Calculated properties

DFT-r2SCAN run on Pr3Zn11 (Immm) finished: bulk modulus B_0 = 76 GPa
DFT-r2SCAN run on MgNi2RuC (P4/mmm) finished: bulk modulus B_0 = 206 GPa
DFT-r2SCAN run on NaVTeO5 (P21/c) finished: bulk modulus B_0 = 39 GPa
DFT-r2SCAN run on CaY5 (Amm2) finished: bulk modulus B_0 = 36 GPa
DFT-r2SCAN run on Sr4Hf3O10 (I4/mmm) finished: bulk modulus B_0 = 153 GPa
DFT-r2SCAN run on V2PdPt (P4/mmm) finished: bulk modulus B_0 = 189 GPa
r2SCAN+rVV10 run on C13H13CuN3O3 (P2_1) finished: bulk modulus B_0 = 13 GPa
DFT-r2SCAN run on Sc3SnN (Pm-3m) finished: bulk modulus B_0 = 116 GPa
DFT-r2SCAN run on ZnMnSnS4 (Imma) finished: bulk modulus B_0 = 74 GPa
r2SCAN+rVV10 run on BaIrGe (P4/nmm) finished: bulk modulus B_0 = 34 GPa
DFT-r2SCAN run on Sc5Ag4Al (P4/mmm) finished: bulk modulus B_0 = 88 GPa
DFT-r2SCAN run on Ni2CuSb (Fm-3m) finished: bulk modulus B_0 = 169 GPa